r2SCAN + T-matrix and Boltzmann transport run on 4H-SiC, point defect P_{i}, 4H phase, 1 × 10^20 cm^-3 of defects with charge +3, ignoring phonon scattering by free carriers (remark: this method missed its lab check on dopants that give free carriers; the defect's scattering is probably a little low) finished: average inverse relaxation time for phonon-defect scattering at 2 THz (force-constant change ΔK only) = 0.059 ns⁻¹, average inverse relaxation time for phonon-defect scattering at 3 THz (force-constant change ΔK only) = 0.34 ns⁻¹, average inverse relaxation time for phonon-defect scattering at 4 THz (force-constant change ΔK only) = 1.3 ns⁻¹, average inverse relaxation time for phonon-defect scattering at 6 THz (force-constant change ΔK only) = 11 ns⁻¹, average inverse relaxation time for phonon-defect scattering at 8 THz (force-constant change ΔK only) = 120 ns⁻¹, average inverse relaxation time for phonon-defect scattering at 12 THz (force-constant change ΔK only) = 170 ns⁻¹